Simulation summary

Calculations on the reaction O-SiH2(NHtBu)* + HCOOH → O-SiH2(O2CH)* + tBuNH2 (co-reactant's ligand exchange; following O-H* + SiH2(NHtBu)2 → O-SiH2(NHtBu)* + tBuNH2; the grafted Si is bonded to one O of the surface) on α-cristobalite SiO2(101) with a single-silanol density of 4.9 nm⁻² (1.63 nm² cell) with r2SCAN+rVV10 yield a zero-point correction to the adsorption energy of the unreacted molecule of 0.04 eV and a zero-point contribution to the reaction energy, with reactants and products each at infinite separation of 0.03 eV.
With DFT-HSE06, we obtain for Cl on O's site in amorphous InGaZnO4 (cooled at 270 K/ps) (at an O site originally bonded to Ga at 1.84 Å, Zn at 2.05 Å, In at 2.14 Å, Zn at 2.18 Å) (remark: a learned potential made the glass; not checked against measurements; one site in one model; includes a lasting rearrangement of the glass) a Fermi level, counted upwards from the conduction band minimum, at which the ion takes two electrons and parts into a neutral O vacancy and a distant ion (charge +1) of 0.34 eV.
With DFT-HSE06, we obtain for a dangling bond on twofold Si-coordinated N with F added near the Si3N4/Si(001) interface (1.4 Å into the amorphous Si3N4 from interface 2) (remark: one site in one model; the site was built around H, so may be tight; a lower structure may be missing; not checked against measurements) a binding energy Eb referenced to an isolated F atom, positive for a bound state, with the defect charge unchanged at 0 of 2.54 eV, a binding energy relative to an isolated F atom with the Fermi level at the Si valence band maximum (positive = bound) of 2.22 eV, a binding energy Eb with respect to a free F atom (EF at Si mid-gap, Eb > 0 if bound) of 1.66 eV and a F detachment energy to a free atom (electron chemical potential at the Si conduction band bottom, positive if bound) of 1.10 eV.
Calculations on the etch step (*Ge)2(*GeH)GeH + HBr(g) → (*Ge)(*GeH)GeHBr + *GeH (HBr breaking the Ge-Ge back bond) on Ge(100)-(2×1), with one H on each dimer atom (1.28 nm² cell) with r2SCAN+rVV10 yield an outward surface dipole change per cell from before to after the step, with any gas-phase product removed of -0.22 e Å.
Calculations on a Ga dangling bond (backed by three N) with added O near the interface of Al2O3 on Al0.25Ga0.75N(0001) (0.8 Å into the Al0.25Ga0.75N from interface 1, the Ga face, (0001), of Al0.25Ga0.75N against Al2O3) with HISS (remark: one site in one model; the site was built around H, so may be tight; a lower structure may be missing; the passivant also bonds to other atoms; not checked against measurements) yield a binding energy Eb referenced to an isolated O atom, positive for a bound state, with the defect charge unchanged at +1 of 1.89 eV, a binding energy Eb referenced to an isolated O atom, positive for a bound state, with the defect charge unchanged at 0 of 4.05 eV, a binding energy Eb referenced to an isolated O atom, positive for a bound state, with the defect charge unchanged at -1 of 6.60 eV, a binding energy relative to an isolated O atom (positive if bound) with the Fermi level at the valence band maximum of Al0.25Ga0.75N of 1.89 eV, an O binding energy relative to the gas-phase atom (positive when bound, EF midway between the VBM and CBM of Al0.25Ga0.75N) of 3.73 eV and an energy released on binding a free O atom with the Fermi level at the bottom of the Al0.25Ga0.75N conduction band of 6.60 eV.
Calculations on the reaction Ru(dmpd)2* → Ru(CH3C(CH)CHC(CH2)CH3)(dmpd)* + H* on Ru(0001) precovered with 5.0 H per nm² (1.59 nm² cell, dmpd: 2,4-dimethylpentadienyl) with harmonic transition-state theory on rev-vdW-DF2 (remark: this method missed its lab check on clean surfaces' barriers; the search may have missed a lower arrangement of the layer; may be too fast, as any rise to the separated fragments isn't counted) yield a log10(kf/s⁻¹) at 200 °C of 12.2, a log10(kf/s⁻¹) at 300 °C of 12.4 and a log10(kf/s⁻¹) at 400 °C of 12.5.
Calculations on an O atom (bonded to 1 In and 2 Ga at 1.88 to 2.27 Å) in a-InGaO (In:Ga = 1:1) (defect-free, quenched sample 7) with HSE06 on r2SCAN geometries (remark: such values missed their lab check; a learned potential made the glass) yield a ¹⁷O quadrupole coupling constant (C_Q) of 6.94 MHz.
Calculations on a surface Ir atom (bonded to 9 Ir, and to O of the adsorbate; 0.1 Å above the adsorbate-free surface's top heavy atom) beside intact adsorbed tBuOH on adsorbate-free Ir (111) facet (coverage 0.98 per nm²) with r2SCAN+rVV10 yield a shortest Ir-Ir bond distance of 2.70 angstrom, a longest Ir-Ir bond distance of 2.75 angstrom and a surface–adsorbate Ir–O bond length of 2.24 angstrom.
With HSE06 on r2SCAN geometries, we obtain for a Zn atom (neighbours O at 1.97, 1.97, 1.98 and 2.01 Å; nearest metal Zn at 2.84 Å; 2.41 Å from the defect) at interstitial H (charge +1; as a hydroxyl; nearest metals Zn at 2.4 Å, In at 2.5 Å, In at 2.6 Å, In at 2.7 Å and In at 3.0 Å) in amorphous oxide with a metal composition of In:Ga:Zn = 5:1:6 (remark: such values missed their lab check; a learned potential made the glass; the structure isn't a minimum in HSE06) a ⁶⁷Zn quadrupole coupling C_Q (eQV_zz/h) of 31.0 MHz and an asymmetry parameter of the nuclear quadrupole interaction of 0.24.
Calculations on the etch step F2(g) → F (on a further Si) + F (on the site's own Ge), with the surface's Si-Ge and Ge-Si parted, and Si-Ge formed (the first reaction of F2 near the Ge-Ge back bond of (*Ge)(*Si)(*SiH)GeH) on (100) surface of Si0.5Ge0.5 in the 2×1 reconstruction with one H at each end of every dimer (at a site with one Ge that starts bonded to H at 1.54, Si at 2.40, Si at 2.46 and Ge at 2.44 Å, 1.22 nm² cell) with r2SCAN+rVV10 (remark: not checked against measurements; one random arrangement of the alloy) yield a ΔE (separated reactants → product) of -5.84 eV.
Calculations on an O vacancy with one H 2.0 Å away (charge 0; as H on metal; the missing O was bonded to 1 In, 1 Ga and 1 Zn; the metals nearest to the vacant site are Ga at 1.7 Å, In at 2.3 Å, Zn at 2.6 Å, Zn at 2.9 Å and Ga at 3.4 Å) in amorphous In-Ga-Zn oxide (In:Ga:Zn = 2:1:1) with LAK on r2SCAN geometries (remark: not checked against measurements; a learned potential made the glass; this form is never the stable one in HSE06) yield an rms EPR linewidth ΔB_rms (whole pattern, In, Ga and H hyperfine structure) of 107.0 mT, an rms width of the whole ESR spectrum from In, Ga and H hyperfine coupling with the dominant nucleus omitted of 10.3 mT and a spin PR (fraction of the ~170-atom supercell) of 0.030.
With TASK on r2SCAN+rVV10 geometries, we obtain for 2H-MoS2 (P63/mmc) with a substitutional Ta_Mo density of 5.8×10²⁰ cm⁻³ (3.12% of the Mo sublattice) (bulk layered crystal, periodic array of neutral dopants, at the undoped r2SCAN+rVV10 lattice, no spin-orbit coupling) (remark: not checked against measurements) a band velocity at the Fermi surface normalized to the undoped band's (corrected for the dopant array's band folding) of 0.98, a band-unfolding weight on the Fermi surface of 83 %, a Ta character of the band at the Fermi surface of 4.3 % and a Fermi-surface band character from the original atom on the dopant site, before substitution of 2.1 %.
With PBEsol ΔSCF on r2SCAN+rVV10 geometries, we obtain for a C atom (bonded to 3 H and N) of intact adsorbed HNEtMe on bare Cu(111) (coverage 1.14 per nm²) (remark: not checked against measurements) a core-level C 1s binding-energy shift (relative to C bonded to 3 H and N in gaseous HNEtMe, after adding the adsorbate-free surface's work function) of -0.70 eV.
With rev-vdW-DF2//r2SCAN+rVV10, we obtain for the reaction Cr(acac)* + F* + Hacac(g) → Cr(acac)2* + HF(g) at a top Cr atom (originally bonded to 5 F) on CrF3(01-12) at its fivefold site (1.27 nm² cell) (remark: not checked against measurements; a state may be metastable; crowded by its periodic images; its electronic state is in doubt) an energy change on ligand uptake of -0.29 eV.
Calculations on P on Te's site in Bi3SbTe6 (space group R-3m) (an ordered alloy, on the 6c site with 3 Bi neighbours at a mean 3.07 Å) with r2SCAN+rVV10 yield a phosphorus Bader net charge at a total defect charge of -1 of -0.67 e.
Calculations on an O vacancy holding one H (charge 0; as H on metal; the missing O was bonded to 2 Ga and 1 Zn; nearest metals Ga at 2.0 Å, Zn at 2.0 Å, Ga at 2.1 Å, Ga at 3.4 Å and Zn at 3.9 Å) in amorphous oxide with a metal composition of In:Ga:Zn = 1:3:2 with DFT-HSE06 (remark: not checked against measurements; a learned potential made the glass) yield an energy relative to the average of the states with one more and one fewer electron (positive means this form is never stable) of 0.49 eV.